a-ZrO2 covered by largely disordered TlW, with 2 interfacial O atoms per nm²; r²SCAN (remark: a learned potential made the glass; this method failed its lab check); effective work function: 4.235 eV
a-Al2O3 covered by Co3Ti; r²SCAN (remark: a learned potential made the glass; this method failed a lab check: effective work function on HfO₂); effective work function: 4.199 eV
a-HfSiO4 covered by crystalline W3Mo, with 7 interfacial O atoms per nm²; r²SCAN (remark: a learned potential made the glass; this method failed its lab check); effective work function: 4.723 eV
a-HfO2 covered by largely disordered CrZr, with 4.5 interfacial O atoms per nm²; r²SCAN (remark: a learned potential made the glass; this method failed its lab check); effective work function: 3.559 eV
a-ZrO2 covered by BiSi; r²SCAN (remark: a learned potential made the glass; this method failed a lab check: effective work function on HfO₂); effective work function: 4.223 eV
a-Al2O3 covered by W3Au; r²SCAN (remark: a learned potential made the glass; this method failed a lab check: effective work function on HfO₂); effective work function: 4.464 eV
crystalline MoNbN2 on amorphous ZrO2 with 4.5 O/nm² between them; r²SCAN (remark: a learned potential made the glass; this method failed its lab check); effective work function: 4.747 eV
crystalline Mo3Ru on amorphous HfO2 with 4.5 O/nm² between them; r²SCAN (remark: a learned potential made the glass; this method failed its lab check); effective work function: 4.551 eV